Computed values

Sn3Se2I2 in C2/m by rVV10 => hole mass (harmonic mean over directions) 0.267 m_e
monoclinic LuWO4 in No. 13, +2.4% biaxial strain in the (010) plane, other dimensions held by r2SCAN => lowest optical phonon at the zone centre (negative if imaginary) 68.97 cm⁻¹